First-principles data

crystal, case, theory, average Ti–O(ligand) bond length [Å], average Ti–O distance to the coordinated water molecules [Å], H-bond count with outer waters (solute as donor), total number of HBs accepted from the outer solvating waters
[Ti(H3SiO4)2(H2O)4]2+ (solvent: water), "octahedral, singlet, ligand bound by 2 O, protonated at O ×6; ligand, in any protonation state: silicate", B3LYP-D4/C-PCM with 12 explicit outer waters, 1.802, 2.071, 11, 2